Calculated properties

Within HSE06 on r²SCAN geometries, an O atom (bonded to 1 In, 1 Ga and 1 Zn; 3.21 Å from the defect) at an O vacancy holding two H (charge 0; as two H on metals; the missing O was bonded to 2 In and 1 Zn; nearest metals In at 2.0 Å, In at 2.4 Å, Zn at 3.2 Å, Ga at 3.3 Å and Ga at 3.6 Å) in amorphous InGaZnO4 (a-InGaZnO4) (remark: such values missed their lab check; a learned potential made the glass) is found to have a nuclear quadrupole coupling constant C_Q of ¹⁷O of 5.58 MHz.